Simulation summary

formula; symmetry; system; functional; result; expt.
WSiC2; P3m1; -; DFT-PBE; average volume per atom 12 A^3/atom; -
Cd3BeSe2Te2; P3m1; -; PBE+D3; hole effective mass m_h* harmonically averaged over directions 0.194 m₀; -
NbAlTe2; P-3m1; -; DFT-PBE; average volume per atom 24 A^3/atom; -
alpha-GeTe; R3m; +1.5% uniaxial strain along [11-20], other dimensions held; DFT-PBEsol; calculated bandgap energy 0.3 eV; unstrained GeTe (R3m): optical gap 0.5 eV